Computed values

r²SCAN+rVV10 predicts that Cl-exchanged Si(100)-(2×1):H (one H per dimer atom) with 0.8 H per nm² converted to Cl (1.18 nm² cell) (remark: from a provisional projection) has an average Cl–Si ICOHP of added Cl bonded to 1 Si of -6.87 eV and a mean ICOBI per Cl–Si bond, added Cl with 1 Si neighbors of 0.87.

DFT-PBEsol predicts that Pca2₁ HfO₂ with 6.25% Cd on cation sites, compensated by vacancies on 3.12% of O sites (stress-free, one quasi-random Hf30Cd2O62 cell) has an orientationally averaged static dielectric constant, clamped cell of 21.8, an ε11^S (static, a = long axis) of 20.0, an ε22(0), electronic plus ionic, at fixed strain of 23.1 and a static dielectric tensor component ε33 at fixed strain, with 3 along the polar axis c of 22.4.

r²SCAN+rVV10 gives the reaction O-Si(OEt)3* → O-Si(OH)(OEt)2* + CH2=CH2 (alkene elimination; following O-H* + Si(OEt)4 → O-Si(OEt)3* + EtOH; the grafted Si is bonded to one O of the surface) on α-cristobalite SiO2(101) with 4.9 single silanols per nm² (1.63 nm² cell) (remark: not checked against measurements) a reaction energy to the separated products of 1.02 eV, a ΔE_rxn (separated products, best site found) of 0.88 eV, a pre-desorption reaction energy (to adsorbed products) of 0.70 eV and a desorption energy E_des (gaseous product) of 0.33 eV.

r²SCAN+rVV10 predicts that polar orthorhombic (Pca21) ZrO2 with Ce on 6.25% of the cation sites ((111) film at +2% biaxial strain, one quasi-random Zr30Ce2O64 cell, single domain, axis 1 the long one and 3 along the polarization as counted from fluorite) (remark: not checked against measurements) has a piezoelectric coefficient e33 of -1.67 C/m2, a piezoelectric coefficient e31 of -2.51 C/m2, a piezoelectric coefficient e32 of -2.15 C/m2, a piezoelectric coefficient e15 of -0.35 C/m2 and a piezoelectric coefficient e24 of 0.77 C/m2.

ωB97M-V//ωB97X-D3(BJ) predicts that gaseous Fe(C2Me2)(CO)3⁺ (cation of: (2-butyne)tricarbonyliron) (remark: a ground state's spin is unsure) has a ground-state spin multiplicity (2S + 1) of 4.

PBE0-D3(BJ)//ωB97X-D3(BJ) gives the gas-phase dissociation AlCl(NEt2) → AlCl + NEt2 (remark: not checked against measurements) a bond dissociation energy at 0 K of 1.88 eV.

r²SCAN+rVV10 predicts that the reaction RuO3(OH)* + H2 → RuHO3* + H2O on TiN(111), with a full layer of O in the places of the next N, and H on one O in three, carrying the product of O-H* + RuO4 → O* and (RuO4·H)* (0.93 nm² cell) (remark: the reference surface relaxed to a lower form) has a dTS(H–O) of the bond formed in the reaction of 1.52 Å, a dTS(Ru–H) of the bond formed in the reaction of 1.66 Å, a H-H distance at the transition state, for a bond that the reaction breaks of 0.98 Å, a dTS(Ru–O) of the bond cleaved in the reaction of 2.02 Å, a lower bound on the saddle-point imaginary frequency of 828 cm^-1 and a ZPE(TS) − ZPE(separated reactants) of 0.13 eV.

ωB97M-V//ωB97X-D3(BJ) predicts that gaseous BMe2(O2CH) (name: (formato)dimethylborane) has a C 2p contribution to the orbital from which the electron is removed in vertical ionisation of 66 %, a B 2p contribution to the orbital from which the electron is removed in vertical ionisation of 17 %, a H 1s contribution to the orbital from which the electron is removed in vertical ionisation of 11 % and a r_rms (ionized orbital, vertical ionization) of 1.7 Å.

ωB97X-D3(BJ) predicts that the protolytic ligand substitution of TiF₄(g) with HN(CH₃)₂(g) that produces Ti(N(CH₃)₂)F₃(g) and releases HF(g) has a ΔrS(298 K, 1 bar) of -1.9 J/(mol K) and a ZPE contribution to the enthalpy of reaction of -9.7 kJ/mol.

RPBE//rev-vdW-DF2 predicts that CH₃C(CH₂)NC(CH₃)NCCH₃(ads) → CH₃CNC(CH₃)NC(CH₂)CH₂(ads) + H(ads) on Ni-terminated δ-Ni₂Si(100) (axes b < a < c) has an activation energy from the adsorbed reactant of 0.97 eV.

scalar-relativistic PBE0 gives an isolated pair of neutral Bi atoms (lowest electronic state found, relative to the separate atoms) (remark: not checked against measurements; lacks spin-orbit coupling, which matters here) a pair potential V(r) at r = 1.2 Å of 193.4 eV, a pair potential V(r) at r = 1.3 Å of 126.5 eV, a pair potential V(r) at r = 1.4 Å of 83.32 eV, a pair potential V(r) at r = 1.5 Å of 55.06 eV, a pair potential V(r) at r = 1.6 Å of 36.24 eV and a pair potential V(r) at r = 1.8 Å of 14.81 eV.

DFT (LDA) gives titanium-doped tetragonal-phase Hf₀.₅Zr₀.₅O₂ (P42/nmc), doping level 12.5% of cation sites (stress-free, one quasi-random Hf14Zr14Ti4O64 cell) (remark: the same calculation in r2SCAN+rVV10 missed its lab check; the tetragonal cell is distorted, and is tetragonal only on average) an orientationally averaged static dielectric constant, clamped cell of 49.9, a minimum principal static dielectric constant (clamped, constant strain) of 20.4, an intermediate principal static κ at fixed strain of 61.2 and a greatest principal value of the static relative permittivity tensor at zero strain change of 68.2.